Sc3Ag2LiO6 (space group #12) by r²SCAN -> lowest Γ-point phonon frequency excluding acoustic modes (imaginary reported as negative) 69.93 cm⁻¹, average ε_∞ 4.568, directionally averaged long-wavelength refractive index 2.137
Zr3GeO8 (space group #215) by r²SCAN -> lowest Γ-point phonon frequency excluding acoustic modes (imaginary reported as negative) 145.8 cm⁻¹, κ_l,avg (300 K) 8.104 W/(m·K), average lattice thermal conductivity of the isotopically pure crystal at 300 K 8.197 W/(m·K)
Ru3CuNi2Pt2 (space group #69), +2% biaxial strain in (001), no Poisson relaxation by r²SCAN -> lowest Γ-point phonon frequency excluding acoustic modes (imaginary reported as negative) 49.11 cm⁻¹
SnGe3Si6 (space group Imm2), -1.5% biaxial strain in the (100) plane by PET-MAD-S 1.6 (machine-learned potential) -> lowest Γ-point phonon frequency excluding acoustic modes (imaginary reported as negative) 57.52 cm⁻¹
PbTe3 (space group #123) by WC -> lowest Γ-point phonon frequency excluding acoustic modes (imaginary reported as negative) 32.10 cm⁻¹
Zn5V (space group #10), fixed ZrZn5 cell by GGA-PBEsol -> lowest Γ-point phonon frequency excluding acoustic modes (imaginary reported as negative) 92.98 cm⁻¹
Al4P2AsSb (space group #38) by GGA-PBEsol -> lowest Γ-point phonon frequency excluding acoustic modes (imaginary reported as negative) 53.67 cm⁻¹, κ_l,avg (300 K) 30.25 W/(m·K), average lattice thermal conductivity of the isotopically pure crystal at 300 K 30.72 W/(m·K)
MoReB2 (space group #38) by HSE -> lowest Γ-point phonon frequency excluding acoustic modes (imaginary reported as negative) 145.2 cm⁻¹
Ge6Se5Te (space group #12) by PET-OMAD-S (machine-learned potential) -> lowest Γ-point phonon frequency excluding acoustic modes (imaginary reported as negative) -85.30 cm⁻¹
PtRhRuNb (space group #47) by PET-OMat-S (machine-learned potential) -> lowest Γ-point phonon frequency excluding acoustic modes (imaginary reported as negative) 124.2 cm⁻¹
La4PAsSb2 (space group #10), ε = +1% along [001], all other strain components zero by GGA-PBEsol -> lowest Γ-point phonon frequency excluding acoustic modes (imaginary reported as negative) 68.15 cm⁻¹
AlInB2P4 (space group #25) by GGA-PBEsol -> lowest Γ-point phonon frequency excluding acoustic modes (imaginary reported as negative) 82.97 cm⁻¹
Si6CSn2Ge3 (space group C2), +0.8% biaxial strain in the (001) plane by SevenNet-0 (machine-learned potential) -> lowest Γ-point phonon frequency excluding acoustic modes (imaginary reported as negative) 71.55 cm⁻¹
AlZn2Mo (space group #123) by GGA-PBEsol -> lowest Γ-point phonon frequency excluding acoustic modes (imaginary reported as negative) 169.2 cm⁻¹
GaIn5P5As (space group #156) by GFN1-xTB (tight binding) -> lowest Γ-point phonon frequency excluding acoustic modes (imaginary reported as negative) 23.95 cm⁻¹
Al2SrO4 (space group #62) by MACE-MPA-0 (machine-learned potential) -> lowest Γ-point phonon frequency excluding acoustic modes (imaginary reported as negative) 84.35 cm⁻¹